First-principles data

crystal; system; theory; remark; bilayer E_bind per unit area [J/m²]
MoSSe; sheet, two layers, turned 180°, Se over S; PBE+D3(BJ); -; 0.354
tin ditelluride; ultrathin sheet, bilayer, parallel stacking, Te over Te; RPBE+D3; -; 0.164
carbon; ultrathin sheet, bilayer, 0° twist, C at the hollow site; SCC-DFTB+LJ (tight binding); doubtful: it includes the strain energy of another functional's geometry; 0.465
Bi2Te3; sheet, two layers, parallel, Te over Te; MACE-MPA-0+D3(BJ) (machine-learned potential); -; 0.261
tungsten disulfide; ultrathin sheet, double layer, interlayer rotation 180°, S at the W top site; DFT-LDA; -; 0.204
YCl; sheet, two layers, turned 180°, Cl over Cl; PBE+D3(BJ); -; 0.167
SbBiSeTe₂; ultrathin sheet, bilayer, parallel stacking, Te over Se; PBEsol+D3; -; 0.465
WTe2; sheet, two layers, parallel, Te over Te; rev-vdW-DF2; -; 0.213
tin disulfide; ultrathin sheet, double layer, interlayer rotation 180°, S at the Sn top site; PET-OMAD-S+D3(BJ) (machine-learned potential); -; 0.464
ordered In₀.₅Ga₀.₅Se₀.₅Te₀.₅; ultrathin sheet, bilayer, parallel stacking, Se over Ga; PET-OMAD-S+D3(BJ) (machine-learned potential); -; 0.502
ordered In₀.₅Ga₀.₅S₀.₅Se₀.₅; ultrathin sheet, bilayer, parallel stacking, Se over S; MACE-MPA-0+D3(BJ) (machine-learned potential); -; 0.196
InSbSe2Te; sheet, two layers, turned 180°, Te over Se; PBE+D3(BJ); -; 0.256
InSe; sheet, two layers, turned 180°, Se over Se; PBE+D3(BJ); -; 0.185
WSeTe; ultrathin sheet, bilayer, parallel stacking, Te over Se; PBE+D3(BJ); -; 0.382
Bi₂SeTe₂; ultrathin sheet, bilayer, 180° twist, Te on top of Te; PBE+D3(BJ); -; 0.232
ScGe₂SbS₅; ultrathin sheet, bilayer, parallel stacking, S over Sc; rVV10; -; 0.347
gallium telluride; ultrathin sheet, bilayer, 180° twist, Te on top of Te; PET-OMat-S+D3(BJ) (machine-learned potential); -; 0.172
WSe2; sheet, two layers, turned 180°, Se over Se; PET-MAD-S 1.6+D3(BJ) (machine-learned potential); -; 0.305
InGaS2; sheet, two layers, turned 180°, S over Ga; PBE+D3(BJ); -; 0.283
molybdenum disulfide; ultrathin sheet, two monolayers stacked with a 180° twist, sulfur over hollow sites; PET-MAD-S 1.6+D3(BJ) (machine-learned potential); -; 0.453
ZrAsBr; sheet, two layers, parallel, As over As; PET-OMat-S+D3(BJ) (machine-learned potential); -; 0.364
InTe; sheet, two layers, parallel, Te over Te; PBE+D3(BJ); -; 0.176
BiSbSe₂Te; ultrathin sheet, double layer, interlayer rotation 180°, Se at the Te top site; PET-MAD-S 1.6+D3(BJ) (machine-learned potential); -; 0.334
BiSbTe₃; ultrathin sheet, bilayer, parallel stacking, Te over Te; PET-MAD-S 1.6+D3(BJ) (machine-learned potential); -; 0.181